Calculated properties

- the gas-phase dissociative electron attachment e⁻ + MoO2(OMe)2 → MoO2(OMe)⁻ + OCH3: B2GP-PLYP-D3(BJ)//ωB97X-D3(BJ) (remark: not checked against measurements) thermodynamic energy threshold E_thr at 0 K 2.59 eV
- Si(NH2)2F-NHSiH3 + H3O⁺ acid hydrolysis reaction in water (Si–N cleavage, silicon nitride cluster model), 2 added explicit waters, c(etchant) = 1 mol/L, along the associative path: ωB97M-V/SMD//B3LYP-D4 (remark: this method missed its lab check) G(INT3, adduct) − G(separated reactants) at 25 °C -61.5 kJ mol⁻¹, Gibbs free energy of the fourth transition state (2 H transfers) relative to the separated reactants at 25 °C -36.1 kJ mol⁻¹, ΔG_IM4 relative to the sum of the isolated reactants (adduct, T = 25 °C) -107.1 kJ mol⁻¹, G(TS5, Si–N cleavage) − G(separated reactants) at 25 °C -89.9 kJ mol⁻¹, ΔG(separated reactants → product complex) at 25 °C -117.5 kJ mol⁻¹
- amorphous InGaZnO4, Ga atom (bonded to 4 O; to 5 O without the defect; 3.55 Å from the defect) at an O vacancy holding one H (charge -1; as H on metal; the missing O was bonded to 2 Ga and 1 Zn; nearest metals Zn at 1.6 Å, Ga at 1.8 Å, Ga at 1.9 Å, Zn at 3.2 Å and In at 3.3 Å): r²SCAN (remark: not checked against measurements; a learned potential made the glass; it may ionize in a larger cell; metals trap two of the electrons, and in HSE06 such forms are almost never as stable as charge +1; without the cell's charged background, about 0.2 eV higher per unit of positive charge; with the core hole its sign may differ) initial-state Ga 1s core-level binding energy shift relative to the Ga average in the defect-free film 0.51 eV, initial-state contribution to the Ga 1s binding energy shift, referenced to the same atom with no defect present 0.11 eV
- transition state for conversion of Rh(CH2CHCH2)3 and N2H4 into Rh(CH2CHCH2)2(NH2NH) and CH3CHCH2 by homogeneous vapor-phase protonolysis, on the S = 0 spin surface: ωB97X-D3(BJ) length of the breaking Rh–C bond 2.30 Å, Mayer bond order for the Rh-C bond being cleaved 0.77, length of the breaking H–N bond 1.39 Å, Mayer bond order for the H-N bond being cleaved 0.32, forming Rh–N bond length 2.07 Å, Mayer bond order (MBO) of the Rh–N bond being formed 0.62
- diamond cubic Si (Fd-3m), interstitial Mn, net spin 5 μB at charge +2 and 4 μB at charge +1: HISS (remark: such values missed their lab check) emission FWHM at 0 K for hole capture in charge state +1 0.13 eV
- silicon carbide (F-43m), positive Frank partial dislocation, (111) stacking fault bounded by 1/3⟨111⟩ partials running along ⟨110⟩, minimum-energy core found, arrayed dipoles with a core-to-core spacing of 15 Å: HSE06 on r2SCAN geometries (remark: not checked against measurements; the cell has little or no gap, so it may not be converged; an electronic state is unsure) total energy per unit length of dislocation line, E_core + Eel + ESF, C/Si core average 2.630 eV/Å
- bare W(110) surface, ordered monolayer of the phosphonic acid C12H11O3P (R-PO(OH)2 → RPO3H* + ½ H2, R = biphenyl-4-yl), grafting density 3.54 molecules/nm², 1 per simulation cell: rev-vdW-DF2 (remark: this kind of calculation missed its lab check; such changes were mostly too negative) work function shift ΔΦ on coating -2.17 eV
- bare Pt(111), reaction MoO2Cl2 → MoO2Cl* + Cl* at a full inhibitor layer of bis(dimethylamino)dimethylsilane (bound by SiMe2(NMe2)2 → SiC6H17N2* + ½ H2; 1.2 per nm²), 1.67 nm² cell: r2SCAN+rVV10 (remark: not checked against measurements; from a constrained structure, not a true saddle) saddle-point energy relative to the isolated reactants -2.29 eV, TS energy on the inhibited surface relative to that on the uninhibited surface, each at its best site -0.70 eV
- decomposition of surface-bound MoO(C2H5)F3 to surface-bound MoO(C2H4)F3 and hydrogen adatom on Mo(110): harmonic transition-state theory on r2SCAN+rVV10//rev-vdW-DF2 (remark: the same calculation in rev-vdW-DF2 missed its lab check on barriers) lg(k_fwd/s⁻¹) at 200 °C 6.4, lg(k_fwd/s⁻¹) at 300 °C 7.5, lg(k_fwd/s⁻¹) at 400 °C 8.3, log10(k_rev/s⁻¹) at 300 °C, per site at unit coverages -0.3
- amorphous HfO2 with 6.7 OH per nm², reaction O-[C4H12NSi]* + Hf(NEtMe)4 → O-Hf(NEtMe)3* + [C4H12NSi]NEtMe (Hf(NEtMe)4 = tetrakis(ethylmethylamido)hafnium) at a full inhibitor layer of bis(dimethylamino)dimethylsilane (bound by SiMe2(NMe2)2 + H* → SiC4H12N* + C2H7N; 1.7 per nm²), less one molecule per cell,, 1.19 nm² cell: HSE06-D3(BJ)//r2SCAN+rVV10 (remark: not checked against measurements; one patch of a glass that a learned potential made) reaction energy before product desorption, relative to the separated reactants -0.66 eV, overall reaction energy, separated reactants to separated products -0.41 eV
- CH3CH2CHCH2 on Ir(211): rev-vdW-DF2 (remark: this method missed its lab check on binding energies) harmonic Gibbs free energy of adsorption at 10 Pa and 200 °C -0.83 eV, harmonic Gibbs free energy of adsorption at 10 Pa and 300 °C -0.55 eV, harmonic Gibbs free energy of adsorption at 10 Pa and 400 °C -0.28 eV
- interstitial O in a stack of amorphous HfO2 between Pt(111) electrodes, 1.7 Å from the electrode's outer plane at interface 1, 9.9×10¹³ per cm²: r²SCAN (remark: one site in one model; the defect moves or rebonds away from this site) Bader electron transfer from the defect to the electrode -0.92, shortest bond length of the O atom, to Pt 2.06 Å, Bader charge on O -1.19 e